{"compound": "Ir2Ta", "space_group": "P63/mmc, hexagonal", "method": "DFT (r2SCAN)", "E_form [eV/atom]": -0.66}